r2SCAN with HSE06 band edges gives V_{O} in andalusite (Al₂SiO₅) (4g (0.08, 0.14, 0), in the defect's most favourable growth limit) (remark: further charges may be stable) an E_f(q = +2, E_F = E_VBM) of -5.20 eV, an E_f(q = +1, E_F = E_VBM) of -1.71 eV and an E_f(q = 0, E_F = E_VBM) of 1.58 eV.

r2SCAN with HSE06 band edges gives Hᵢ in chalcopyrite ZGP (growth conditions most conducive to defect formation) an E_f(q = +1, E_F = E_VBM) of 0.90 eV, an E_f(q = 0, E_F = E_VBM) of 2.48 eV and an E_f(q = -1, E_F = E_VBM) of 3.40 eV.

r2SCAN with HSE06 band edges predicts that O_{N} in Ga1 N4 P1 Zn2 [I4̄] (μ_i fixed by the host's decomposition phases) (remark: further charges may be stable) has an E_f(q = +1, E_F = E_VBM) of -1.68 eV and an E_f(q = -1, E_F = E_VBM) of 5.91 eV.

r2SCAN with HSE06 band edges predicts that V_{Cu} in Cu2 Hg1 In2 S5 [Cm] (under growth conditions most conducive to the defect, on the 2a site at (0.19, 0, 0.19)) has an E_f(q = 0, E_F = E_VBM) of 0.72 eV and an E_f(q = -1, E_F = E_VBM) of 0.75 eV.